Computed values

Cd3Zn4Te7 (R3m) by r²SCAN → formation energy per atom -0.54 eV atom⁻¹
orthorhombic Li5Y3 (#38) by PBEsol → formation energy per atom 0.18 eV atom⁻¹
pyrochlore indium germanate by TPSS (remark: doubtful: it includes the strain energy of another functional's geometry) → formation energy per atom -1.67 eV atom⁻¹
Zr6B3N2 (C2/m) by HSE06 (remark: doubtful: it includes the strain energy of another functional's geometry) → formation energy per atom -1.06 eV atom⁻¹